Formula; Symmetry; Case; Functional; Remark; Result
Ge7Si; Pm; neutral Ge vacancy (site 1 of 14), 32-atom host supercell; PBEsol; -; "average outward breathing displacement of the defect's nearest neighbours -0.298 Å; largest displacement of a host atom 0.587 Å"
TiZr2TaSe8; C2/m; neutral Se vacancy (site 4 of 4), 24-atom host supercell; r2SCAN+D3(BJ); -; "average outward breathing displacement of the defect's nearest neighbours 0.009 Å; largest displacement of a host atom 0.020 Å"
C15b MgYNi4; -; neutral Mg vacancy, 24-atom host supercell; r2SCAN; -; "average outward breathing displacement of the defect's nearest neighbours 0.004 Å; largest displacement of a host atom 0.281 Å"
Ru2IrNiAl4; R-3m; neutral Ir vacancy, 32-atom host supercell; r2SCAN; -; "average outward breathing displacement of the defect's nearest neighbours -0.063 Å; largest displacement of a host atom 0.065 Å"
Hg3STe2; Cm; neutral Te-on-Hg antisite (next to 2 S and 2 Te), 36-atom host supercell; r2SCAN; -; "average outward breathing displacement of the defect's nearest neighbours 0.072 Å; largest displacement of a host atom 0.458 Å"
Pb4SnZnTe6; P1; neutral Te vacancy (next to 3 Pb, 2 Sn and 1 Zn), 36-atom cell; PBEsol; -; "average outward breathing displacement of the defect's nearest neighbours -0.002 Å; largest displacement of a host atom 0.655 Å"
ThCr2Si2-type SrCo2Si2; -; neutral Si-on-Co antisite, 25-atom host supercell; r2SCAN; -; "average outward breathing displacement of the defect's nearest neighbours 0.121 Å; largest displacement of a host atom 0.132 Å"
MgCd4Zn3S8; Cm; neutral Zn-on-Cd antisite (site 3 of 4), 32-atom host supercell; HSE06; -; "average outward breathing displacement of the defect's nearest neighbours -0.142 Å; largest displacement of a host atom 0.171 Å"
In4P3Sb; P1; neutral P vacancy (site 1 of 3), 32-atom host supercell; r2SCAN; -; "average outward breathing displacement of the defect's nearest neighbours -0.132 Å; largest displacement of a host atom 0.679 Å"
Mo5CuAl2; P-4m2; neutral Cu-on-Al antisite, 32-atom cell; r2SCAN; -; "average outward breathing displacement of the defect's nearest neighbours -0.013 Å; largest displacement of a host atom 0.030 Å"
Ca2Nb3O8; C2/m; neutral Nb vacancy (site 2 of 2), 26-atom host supercell; r2SCAN; -; "average outward breathing displacement of the defect's nearest neighbours 0.132 Å; largest displacement of a host atom 0.268 Å"
CaYIr2Ga; C2; neutral Ca-on-Y antisite, 35-atom host supercell; r2SCAN; doubtful: the result may have an error that comes from the set-up or the analysis; average outward breathing displacement of the defect's nearest neighbours 0.012 Å
Sc2NO; R-3m; neutral Sc vacancy, 28-atom host supercell; r2SCAN; -; "average outward breathing displacement of the defect's nearest neighbours 0.145 Å; largest displacement of a host atom 0.158 Å"
Ba2Au2SnAs; P-6m2; neutral Au vacancy (next to 3 As), 24-atom cell; r2SCAN; -; "average outward breathing displacement of the defect's nearest neighbours 0.016 Å; largest displacement of a host atom 0.106 Å"
In7PAs4Sb2; P1; neutral As-on-Sb antisite (site 1 of 2), 28-atom host supercell; r2SCAN; -; "average outward breathing displacement of the defect's nearest neighbours -0.134 Å; largest displacement of a host atom 0.158 Å"
Pt4SSe4Te3; Pm; neutral Pt-on-Se antisite (site 1 of 4), 24-atom host supercell; r2SCAN+rVV10; -; "average outward breathing displacement of the defect's nearest neighbours -0.070 Å; largest displacement of a host atom 0.250 Å"